Simulation summary

Q: What does r²SCAN give for B₂O₃-I?
A: The density is 2.53 g/cm³ and the cohesive energy is 6.72 eV/atom.
Experimentally, B2O3 (P3121) has a density of 2.56 g/cm³ (B2O3-I (hexagonal)) and a cohesive energy of 6.4718 eV per atom (hexagonal, 0 K).

Task: estimate the HSE result for Hf₄O₁₃Ta₂ [C2, #5].
Answer: computed band gap 5.11 eV

Q: What does HSE give for hexagonal CK₂O₃?
A: The computed band gap is 4.99 eV.

Task: estimate the r²SCAN result for Na₂O₄W [Fddd, #70].
Answer: magnetic moment 0.00 μB/atom

Task: estimate the r2SCAN+rVV10 result for AsCuLi [P4/nmm, #129].
Answer: density 5.01 g/cm³, energy above competing phases 116 meV/atom, cohesive energy 3.25 eV/atom and states at Fermi level 0.48 per eV per atom

Task: estimate the r2SCAN+U result for Cr₅Lu₇O₁₈ [P2₁/c, #14].
Answer: volume 11.0 Å³/atom

Q: What does HSE give for Pd5Cl14 [C2]?
A: The computed least direct gap is 1.66 eV.

Q: What does r²SCAN give for Ba₂Ge₃Ni [Fmmm, #69]?
A: The formation energy is -0.58 eV/atom.

Task: estimate the r2SCAN+rVV10 result for RbNa3Pd2C4 [P21/m].
Answer: magnetic moment 0.00 μB/atom

Q: What does an optimally tuned hybrid (PBE-based, with a spin-orbit correction) give for KLiMoO4 [P213]?
A: The computed excess of the least direct gap over the band gap, by the optimally tuned hybrid is 0.01 eV.

Q: What does r2SCAN+U give for Cl₄NiO₄ [C2/m, #12]?
A: The computed band gap is 0.98 eV.

Task: estimate the r2SCAN+rVV10 result for ordered AgTe₀.₅S₁.₅ [P1̄, #2].
Answer: magnetic moment 0.00 μB/atom